Simulation summary

Hf3RhCo2Al3, (10-10) thin film, thickness: approx. 12 Å, indexing: ordered cell, substitution: Ti for outermost Hf / PBEsol / work function Φ: 4.02 eV